First-principles data

compound & space group & system & theory & remark & result \\
\hline
CrPd12 & Im-3 & - & PBEsol+DMFT & not the ground state & largest lasting moment of a d shell in the paramagnet 3.403 μB; largest instantaneous moment of a d shell 3.677 μB \\
BaCoRh4P2 & Immm, No. 71 & - & PBEsol+DMFT & - & largest lasting moment of a d shell in the paramagnet 0.497 μB; largest instantaneous moment of a d shell 1.463 μB; mass enhancement of the quasiparticles 1.396 \\
W5Co2Ni5 & C2/m, No. 12 & - & PBEsol+DMFT & - & largest lasting moment of a d shell in the paramagnet 0.227 μB; largest instantaneous moment of a d shell 1.469 μB; mass enhancement of the quasiparticles 1.283 \\
Mo & Im-3m & -1.5% biaxial strain in the (111) plane & PBEsol+DMFT & - & largest lasting moment of a d shell in the paramagnet 0.029 μB; largest instantaneous moment of a d shell 1.746 μB; mass enhancement of the quasiparticles 1.099 \\
HfTiAg3 & P4mm & - & PBEsol+DMFT & - & largest lasting moment of a d shell in the paramagnet 0.558 μB; largest instantaneous moment of a d shell 1.763 μB; mass enhancement of the quasiparticles 1.357 \\
MnCo15 & Pm-3m, No. 221 & - & PBEsol+DMFT & - & largest lasting moment of a d shell in the paramagnet 3.273 μB; largest instantaneous moment of a d shell 3.510 μB \\
V3ZrS8 & R-3m, No. 166 & with the lattice vectors of Hf3ZrS8 & PBEsol+DMFT & - & largest lasting moment of a d shell in the paramagnet 1.084 μB; largest instantaneous moment of a d shell 1.915 μB; mass enhancement of the quasiparticles 2.097 \\
Zr3PtPdNiAl3 & P-6, No. 174 & - & PBEsol+DMFT & - & largest lasting moment of a d shell in the paramagnet 0.023 μB; largest instantaneous moment of a d shell 0.988 μB; mass enhancement of the quasiparticles 1.028 \\
CrN & I4/mmm, No. 139 & uniaxially strained by -2% along [100] & PBEsol+DMFT & - & largest lasting moment of a d shell in the paramagnet 2.651 μB; largest instantaneous moment of a d shell 2.904 μB \\
CoRuNi2 & Pmm2 & Pmm2 order & PBEsol+DMFT & - & largest lasting moment of a d shell in the paramagnet 0.741 μB; largest instantaneous moment of a d shell 1.617 μB; mass enhancement of the quasiparticles 1.879 \\
PdPt5 & C2/m, No. 12 & pressure: 7.5 GPa & PBEsol+DMFT & - & largest lasting moment of a d shell in the paramagnet 0.081 μB; largest instantaneous moment of a d shell 0.748 μB; mass enhancement of the quasiparticles 1.020 \\
MnCu4S5 & I-4 & +1% biaxial strain in the (001) plane & PBEsol+DMFT & - & largest lasting moment of a d shell in the paramagnet 1.469 μB; largest instantaneous moment of a d shell 2.426 μB; mass enhancement of the quasiparticles 2.630 \\
Y4PdPtAl2 & Pmm2, No. 25 & - & PBEsol+DMFT & - & largest lasting moment of a d shell in the paramagnet 0.008 μB; largest instantaneous moment of a d shell 0.746 μB; mass enhancement of the quasiparticles 1.001 \\
ScIrCoGe & F-43m, No. 216 & - & PBEsol+DMFT & - & largest lasting moment of a d shell in the paramagnet 0.838 μB; largest instantaneous moment of a d shell 1.539 μB; mass enhancement of the quasiparticles 2.638 \\
B2 CoGa & Pm-3m & +2.4% uniaxial strain along [001] & PBEsol+DMFT & - & largest lasting moment of a d shell in the paramagnet 0.222 μB; largest instantaneous moment of a d shell 1.373 μB; mass enhancement of the quasiparticles 1.532 \\
C10H10Br2N2Pd & C2/m, No. 12 & (100) biaxial strain, ε = -3% & PBEsol+DMFT & - & largest lasting moment of a d shell in the paramagnet 0.003 μB; largest instantaneous moment of a d shell 0.819 μB \\